Simulation summary

Calculations on Ru on Ni's site in Ni2Si (Pnma) (the lowest of the inequivalent sites, rich limits set by the pure elements or spontaneous vacancies, ignoring other compounds) with PBEsol on r2SCAN geometries (remark: not checked against measurements) yield a solution energy (Ni-rich, Ru from bulk Ru) of 0.22 eV and a solution energy (Si-rich, Ru from bulk Ru) of -0.72 eV.
With PBEsol on HSE06 geometries, we obtain for a complex of tungsten at the hafnium position and a missing oxygen atom (W(Hf)–v(O)) in monoclinic HfO2 (charge 0, spin 1, on the O site with 4 Hf at a mean 2.20 Å, about C1 symmetry, nucleus: W with 6 O at 2.06 to 2.19 Å, part of the defect and with the most spin) (remark: transition-metal guests' couplings missed their lab check; much of the isotropic part may be the PAW potential's error; the PAW potential made test molecules' isotropic parts too large; the orbital term is left out, and may be large; the isotropic part lacks core polarization) an isotropic ¹⁸³W hyperfine coupling a of -87.6 MHz.
Calculations on the dissociation of adsorbed TaBr5 into adsorbed TaBr4 and adsorbed Br on the Al-terminated (110) surface of Al3Ta precovered with 7.2 Br per nm² (1.4 nm² surface supercell) with RPBE//rev-vdW-DF2 (remark: the layer has a lower arrangement that the search missed; the surface itself rearranges; the layer rearranges into a higher form than its reference, and a lower one may exist; may include a further rebuilding of the surface; only an estimate, as no saddle converged; it binds differently on the clean surface) yield an energy of the transition state less that on the clean surface, both relative to the gas of 2.41 eV.
With ωB97M-V/SMD//B3LYP-D4, we obtain for the first intermediate in the aqueous cleavage of the Si-O bond of Si(CF3)(OH)2-OSiH3 (a cluster model of a low-k film or a silane's monolayer) by HF (3 further explicit waters, etchant at 1 mol/L, associative path; at this point: adduct) a Si-O Wiberg bond order (bond to the leaving group) of 0.68, an intrinsic atomic orbital charge on the central Si of 1.78 e, an intrinsic atomic orbital charge on the leaving O of -1.02 e and a Si-F Wiberg bond order (new bond) of 0.46.